Computed values

[RPBE//r2SCAN+rVV10] amorphous SiO2 with 4.1 × 10¹⁴ OH groups/cm², reaction O-H* + Si2Cl6 → O-SiCl3* + SiHCl3 (first ligand exchange; SiCl3 = trichlorosilyl), periodic cell with a 1.45 nm² cross section (remark: not checked against measurements; one patch of a glass that a learned potential made): adsorption energy prior to reaction (negative values indicate binding) = 0.48 eV, net energy change from isolated reactants to isolated products = -0.99 eV, final-state energy with the by-product desorbed, referenced to the isolated reactants (best site found) = -0.92 eV, pre-desorption reaction energy E_rxn (vs. separated reactants) = -0.61 eV, ΔE_des (gaseous product) = -0.38 eV
[HSE06-D3(BJ)//r2SCAN+rVV10] hydroxylated wurtzite ZnO(10-10), with 3.0 terminal OH, 3.0 bridging OH and 3.0 H2O per nm², etch step *Zn + *OH + HF(g) → *Zn-F + H2O(g) (HF turning OH into H2O), periodic slab with a lateral area of 1.34 nm² (remark: not checked against measurements): pre-reaction adsorption energy (negative = favorable) = -0.81 eV, net energy change from isolated reactants to isolated products = -0.31 eV, energy change on forming the adsorbed products from the separated reactants = -1.01 eV, E_des of the gaseous product = 0.70 eV
[HSE06-D3(BJ)//r2SCAN+rVV10 with a ωB97M-V cluster correction] β-Si3N4(10-10) surface with 4.5 NH2 groups and 4.5 NH groups per nm², etch step (*N)3SiF + HF(g) → (*N)2SiF2 + *NH (HF breaking the Si-N back bond), periodic slab with a lateral area of 1.32 nm² (remark: not checked against measurements): pre-reaction adsorption energy (negative = favorable) = -0.91 eV, energy change on forming the product from the separated reactants = -0.36 eV
[HSE06-D3(BJ)//r2SCAN+rVV10 with a ωB97M-V cluster correction] Si(100)-(2×1), with one H on each dimer atom, reaction Si-H* + AlMe3 → Si-Me* + AlHMe2 (ligand's swap with surface hydrogen), 1.18 nm² cell (remark: not checked against measurements): adsorption energy prior to reaction (negative values indicate binding) = -0.54 eV, net energy change from isolated reactants to isolated products = 0.04 eV, pre-desorption reaction energy E_rxn (vs. separated reactants) = -0.61 eV, ΔE_des (gaseous product) = 0.65 eV